DFT results

DFT-HSE06 run on PdAu in Pmmn, with the lattice vectors of AuCu finished: density of electronic states g(E) within roughly 0.2 eV on either side of the Fermi level = 0.356 states/eV per atom, average Fermi velocity = 7.846 10⁵ m/s
DFT-r2SCAN run on AlZnSc2 in P4/mmm, (110) in-plane biaxial strain of +2% finished: strain perpendicular to the (110) plane = -0.824 %